* RbCoO2 (I-42d): HSE06 formation energy -1.41 eV/atom
* full-Heusler MgPd2Sb: r²SCAN formation energy -0.59 eV/atom
* Pr3Mg3Cu2Ag (P-62m, no. 189): PBE formation energy -0.20 eV/atom
* Tl3AsSe3 (R3m): HSEsol formation energy -0.32 eV/atom
* V(OH)2 (P-3m1, no. 164): r2SCAN+rVV10 formation energy -1.55 eV/atom
* CePd4Al8 (I4/mmm, no. 139): r²SCAN formation energy -0.73 eV/atom
* LiNbO3-type FeGaO3: r²SCAN formation energy -1.85 eV/atom
* KCrBr2F2 (P-62m): r2SCAN+U formation energy -2.22 eV/atom
* Cs4CrP2Cl (I4/m, no. 87): r2SCAN+rVV10 formation energy -0.85 eV/atom
* CdAlSiN3 (Cc): HSEsol formation energy -1.01 eV/atom
* B2 MnRh: r2SCAN+rVV10 formation energy -0.42 eV/atom
* Cu2ThN2 (I4_1/amd, no. 141), non-spin-polarized: r2SCAN+rVV10 formation energy -0.70 eV/atom